crystal, system, functional, remark, total electron-impact ionization cross section Q_ion(70 eV) [Å²], total electron-impact ionization cross section Q_ion(100 eV) [Å²], total electron-impact ionization cross section Q_ion(200 eV) [Å²], total electron-impact ionization cross section Q_ion(500 eV) [Å²], total electron-impact ionization cross section Q_ion(1000 eV) [Å²]
gaseous AlH2(NHMe), name: dihydrido(methylamido)aluminium, binary-encounter-Bethe (BEB) theory on G0W0 levels//ωB97X-D3(BJ), not checked against measurements, 9.62, 9.15, 7.03, 4.02, 2.41